First-principles data

Task: estimate the HSE06 (Psi4) result for the SiHCl + H3Si–SiH3 insertion reaction.
Answer: insertion barrier 11.87 kJ/mol, reaction energy -191.75 kJ/mol and singlet-triplet gap of the attacker 121.16 kJ/mol